DFT results

- Al2AsSb (#115), Cl_i defect, ordered phase of the alloy: DFT-HSE06 (remark: a lower state may be missing; this method missed its lab check) maximum stable charge state 1 e, lowest charge state that is stable -1 e
- HfSiO4 (hafnium silicate) (#141), Gd_Hf defect: DFT-HSE06 (remark: a lower state may be missing; a further charge may be stable; not checked against measurements) maximum stable charge state 1 e, lowest charge state that is stable -1 e
- MgZn7Se8 (F-43m), Sb on Se's site, an ordered alloy, on the 16e site with 4 Zn neighbours at a mean 2.47 Å: DD-RSH-CAM (remark: this method missed its lab check) maximum stable charge state 3 e, lowest charge state that is stable -1 e
- β-gallium oxide (#12), Au_i defect: DFT-HSE06 (remark: a lower state may be missing; a further charge may be stable; this method missed its lab check) maximum stable charge state 3 e, lowest charge state that is stable 0.00 e
- Pb2ZrTiO6 (PZT 50/50) (#160), Rh_Pb defect, lattice site of multiplicity 3 and Wyckoff letter a, bonded to 9 O, bond lengths averaging 2.77 Å: DD-RSH-CAM (remark: a further charge may be stable) maximum stable charge state 4 e, lowest charge state that is stable -1 e
- cristobalite-like GeSe2 (I-42d), Er on Ge's site: r2SCAN+rVV10 with HSE06 band edges (remark: a further charge may be stable; this method missed its lab check) maximum stable charge state 1 e, lowest charge state that is stable -1 e
- AlAs4In3 (#215), Re_Al defect, ordered phase of the alloy: DFT-HSE06 (remark: a charge may not be stable) maximum stable charge state 2 e
- AlGaSb2 (#115), Cl_Sb defect, ordered phase of the alloy: DFT-HSE06 (remark: a further charge may be stable) maximum stable charge state 2 e
- luzonite AlAs4Ga3 (#215), Na_Al defect, ordered phase of the alloy: DD-RSH-CAM maximum stable charge state 0.00 e, lowest charge state that is stable -2 e
- sphalerite (zinc sulfide), Au_Zn defect: r2SCAN with HSE06 band edges (remark: this method missed its lab check) maximum stable charge state 1 e, lowest charge state that is stable -1 e
- MgO2Zn (#26), Ir_Zn defect, ordered phase of the alloy: r2SCAN with HSE06 band edges (remark: a further charge may be stable) maximum stable charge state 3 e, lowest charge state that is stable -1 e
- MgZn3Se4 (P-43m), interstitial F, an ordered alloy: DFT-HSE06 (remark: a lower state may be missing; this method missed its lab check) maximum stable charge state 1 e, lowest charge state that is stable -1 e
- Si2CN4 (silicon carbodiimide nitride) (#41), Pb_C defect: DD-RSH-CAM (remark: a further charge may be stable) maximum stable charge state 1 e
- Al7BN8 (#8), Nb_B defect, ordered phase of the alloy: r2SCAN with HSE06 band edges maximum stable charge state 2 e
- MgAl2O4 spinel (Fd-3m), Ba on Al's site: DFT-HSE06 (remark: a lower state may be missing; a further charge may be stable; not checked against measurements) maximum stable charge state 2 e, lowest charge state that is stable -1 e
- orthorhombic Sb2Se3 (Pnma), Sn on Se's site, on the 4c site with 3 Sb neighbours at a mean 2.87 Å: DFT-HSE06 (remark: a further charge may be stable) maximum stable charge state 4 e